{"formula": "H-passivated Si(111) surface with one H bonded to each top-layer Si", "case": "band of the wag of CH2 bonded to C and N (3 modes per cell) at the reacting site after the step Si-H* + Hf(NEtMe)4 → Si-Hf(NEtMe)3* + HNEtMe, A_cell = 1.2 nm²", "xc": "rev-vdW-DF2", "remark": "not checked against measurements; the product may have lower forms", "IIR per cell (E ⊥ surface) [km/mol]": 2.6}
{"formula": "pristine (110) facet of Ta", "case": "ordered monolayer of the thiol C8H18S (R-SH → RS* + ½ H2, R = octyl), 4.35 molecules/nm², 1 per cell", "xc": "BEEF-vdW on rev-vdW-DF2 geometries", "remark": "not checked against measurements", "energy of reaction per attached molecule starting from the unfunctionalised substrate and the gas (negative if downhill) [eV]": -3.00, "φ (uncoated substrate) [eV]": 5.01}
{"formula": "reaction Ti(N(CH3)2)4(g) + 1/2 [AlCl3]2(g) + 3/2 H2(g) → TiAl(s) + 2 HN(CH3)2(g) + 2 CH3NCH2(g) + 3 HCl(g)", "xc": "optB88-vdW//rev-vdW-DF2", "remark": "this method missed its lab check, putting depositions too far uphill", "reaction energy without zero-point or thermal corrections [eV]": 7.49, "ΔG_rxn (200 °C, each gas at 1 bar) [eV]": 4.49, "ΔG_rxn (300 °C, each gas at 1 bar) [eV]": 3.90, "ΔG_rxn (400 °C, each gas at 1 bar) [eV]": 3.32}
{"formula": "alpha-quartz SiO2", "sg": "P3_221", "case": "Si-site Ga, total spin moment of 2 μB in the +1 charge state and 1 μB in the 0 charge state, with a metastable structure in the 0 charge state", "xc": "DFT-r2SCAN", "remark": "one charge would lose its carrier to a band; such barriers missed their lab check, and real ones can be far lower", "classical hole capture barrier at charge 0 from the configuration coordinate diagram [eV]": 0.21, "hole capture barrier from Marcus theory (initial charge state 0) [eV]": 0.21}
{"formula": "bare W(110) versus amorphous Si3N4 with surface densities of 4.3 nm⁻² NH2 and 4.3 nm⁻² NH", "case": "initial uptake of Si2Cl6 after the inhibitor (dimethylamino)trimethylsilane (100 Pa; a full layer wherever it stays), p_precursor = 10 Pa", "xc": "transition-state theory on optB88-vdW//r²SCAN+rVV10 (no better than guessing on published processes)", "remark": "r2SCAN+rVV10 missed its lab check on sticking probabilities; first steps on ideal surfaces, not a film's selectivity; one patch of a glass that a learned potential made; the slab has a lower form; this approach missed its lab check on selectivity; uptake on W(110) is rough", "log10(R_W(110)/R_Si3N4) for uptake at 250 °C": -8.6, "log10(R_W(110)/R_Si3N4) for uptake at 400 °C": -6.4, "log10(R_W(110)/R_Si3N4) for uptake at 550 °C": 1.0}
{"formula": "bixbyite In2O3", "sg": "Ia-3", "case": "In-site Cr, In site, CN = 6 (O), d_avg = 2.19 Å, M = 1 μB (q = +2), 2 μB (q = +1)", "xc": "HISS", "mass-weighted atomic displacement between the relaxed +2 and +1 charge states [amu^½ Å]": 3.15, "maximum ionic displacement between the +2 and +1 charge states [angstrom]": 0.27}
{"formula": "an isolated pair of neutral O and Xe atoms", "case": "lowest electronic state found, classical scattering by the repulsive part of the potential, by centre-of-mass energy", "xc": "scalar-relativistic PBE0", "remark": "not checked against measurements", "σm at 100 eV [Å²]": 3.18, "σm at 300 eV [Å²]": 1.93, "σm at 1000 eV [Å²]": 0.930, "σm at 3000 eV [Å²]": 0.425}
{"formula": "hydroxylated monoclinic ZrO2(-111) surface (4.5 bridging OH/nm²)", "case": "surface O atom (bonded to H and Zr; accepting an H bond from O; 0.8 Å above the adsorbate-free surface's top heavy atom) beside intact adsorbed MeOH, coverage = 0.75/nm2", "xc": "r²SCAN on r²SCAN+rVV10 geometries", "remark": "a bond of the surface opens", "initial-state Bader charge of O (no core hole) [e]": -1.28, "QTAIM charge of O in the presence of the core hole, including the hole's charge [e]": -0.78}
{"formula": "elementary step H2* + O* ⟶ OH* + H* on O-precovered Ru(0001) at 11.8 O per nm²", "case": "lateral cell area: 1.02 nm²", "xc": "harmonic transition-state theory on r²SCAN+rVV10//rev-vdW-DF2", "remark": "the same calculation in rev-vdW-DF2 missed its lab check on clean surfaces' barriers; a stray imaginary mode, so a lower structure may lie near", "log10(kf/s⁻¹) at 200 °C, per site at unit coverages": 2.0, "log10(kf/s⁻¹) at 300 °C, per site at unit coverages": 3.3, "log10(kf/s⁻¹) at 400 °C, per site at unit coverages": 4.1}
{"formula": "initially bare amorphous InGaZnO4, after replacing 6.0 O per nm² by 2 Br each", "case": "1.16 nm² cell", "xc": "r²SCAN+rVV10", "remark": "a rebuilt layer, which a real surface needn't reach; one patch of a glass that a learned potential made", "avg. Bader partial charge prior to modification, surface Zn binding 1 added Br [e]": 1.30, "mean net atomic charge (Bader) after modification, surface Zn with 1 added Br neighbors [e]": 1.28, "pre-modification average Zn–O back-bond distance (bonds that remain unbroken) at surface Zn sites that bind 1 added Br [angstrom]": 1.905, "post-modification average Zn–O back-bond distance (unbroken bonds) at surface Zn sites with 1 added Br [angstrom]": 1.967}
{"formula": "amorphous In-Ga-Zn-O (In:Ga:Zn = 3:1:2)", "case": "Zn atom (bonded to 5 O; 3.40 Å from the defect) at an O vacancy holding two H (charge 0; as two H on metals; the missing O was bonded to 2 In and 1 Ga; nearest metals In at 1.8 Å, Ga at 2.1 Å, In at 2.4 Å, Ga at 3.1 Å and Zn at 3.4 Å)", "xc": "LAK on r²SCAN geometries", "remark": "such values missed their lab check; a learned potential made the glass; includes a lasting rearrangement of the glass", "⁶⁷Zn NMR quadrupolar coupling parameter C_Q [MHz]": 19.0}
{"formula": "o-HfO2 (Pca2₁, polar) with 1.56% of O sites vacant and uncompensated", "case": "(111) film at 0% biaxial strain, Hf32O63 cell, lowest unconstrained path found for polarization reversal in 32 formula units", "xc": "HSE06 on r²SCAN+rVV10 geometries", "calculated band gap (at the transition state) [eV]": 2.80}
{"formula": "gaseous GeH2(GeH3)", "case": "name: (germyl)dihydridogermanium", "xc": "binary-encounter-Bethe (BEB) theory on Hartree-Fock orbitals with an ωB97M-V threshold", "remark": "not checked against measurements", "maximum total electron-impact ionization cross section [Å²]": 9.33, "electron energy at the ionization cross section maximum [eV]": 55}
{"formula": "SiBr2* on Si-terminated Mo3Si(110)", "xc": "r²SCAN+rVV10//rev-vdW-DF2", "remark": "the same calculation in rev-vdW-DF2 missed its lab check; some starts fell apart, so it may be short-lived", "binding energy to the surface (negative if bound) [eV]": -2.80, "ΔEf (vs. HBr(g), SiH4(g), H2(g)) [eV]": -2.74}
{"formula": "amorphous Al2O3 surface at a coverage of 7.2 OH per nm²", "case": "O atom (bonded to C, and to Al of the surface) of intact adsorbed EtCOOH, coverage = 0.90/nm2", "xc": "r²SCAN+rVV10", "remark": "one small patch, and a learned potential made the glass; the surface is metastable, as it has a lower form", "O-C bond distance [angstrom]": 1.24, "O–Al(surf) bond length [angstrom]": 1.90, "vertical position with respect to the top non-H surface atom prior to adsorption [angstrom]": 0.0}
{"formula": "aqueous HF + H3PO4 etch step that breaks the Si-O bond of the SiO2 model cluster Si(OH)2F-OSiH3", "case": "associative route in 1 M pre-associated etchant with 3 extra explicit solvent waters", "xc": "ωB97M-V/SMD//B3LYP-D4", "remark": "this method missed its lab check", "activation free energy at 25 °C (largest rise from the reactants or any earlier minimum) [kJ/mol]": 45.8, "log10 of the per-bond transition state theory rate in s⁻¹ at 25 °C with 1 M preformed etchant complex": 4.8}